* willemite-II trisilicon tetranitride in I-43d, No. 220, neutral missing N atom, 28-atom simulation cell: HSE06 calculated width of the largest electronic gap close to E<sub>F</sub> 2.596 eV, calculated energy gap between occupied and unoccupied states 0.000 eV, total magnetic moment per cell 1 μB, largest local magnetic moment (spin contribution) 0.097 μB [experiment: undoped Si3N4 (amorphous): band gap = 5.0 eV (stoichiometric)]
* InGa3Al2P2As4 in P1: PBEsol calculated width of the largest electronic gap close to E<sub>F</sub> 0.996 eV, calculated energy gap between occupied and unoccupied states 0.996 eV
* In<sub>2</sub>Al<sub>2</sub>As<sub>3</sub>P in Fmm2, No. 42, neutral P on the Al site, 40-atom simulation cell: PBE+D3 calculated width of the largest electronic gap close to E<sub>F</sub> 0.522 eV, calculated energy gap between occupied and unoccupied states 0.522 eV
* Ga<sub>3</sub>PAs<sub>2</sub> in P3m1, No. 156: PBEsol calculated width of the largest electronic gap close to E<sub>F</sub> 0.765 eV, calculated energy gap between occupied and unoccupied states 0.765 eV